Computed values

Within PBEsol on r2SCAN+rVV10 geometries, a shorted capacitor of wurtzite AlN (0001) between Ti-ended TiN(111) electrodes (8 cation planes thick, rock-salt TiN strained to fit the film, abrupt single-domain model, with 1/3 N removed for each outermost cation at its top interface) (remark: not checked against measurements) is found to have an energy difference between the polarities (polarized up minus down) of 0.14 J/m². the Pd(001)/PbTiO3(001)/SrRuO3(001) capacitor, listed top to bottom, with SrO-ended SrRuO3 and tetragonal P4mm PbTiO3, in short circuit (17 cation planes thick, ending in TiO2, cubic perovskite SrRuO3 and fcc Pd strained to fit the film, abrupt single-domain model) was studied in PBEsol on r2SCAN+rVV10 geometries (remark: not checked against measurements), where its energy difference between the polarities (polarized up minus down) equals 0.24 J/m².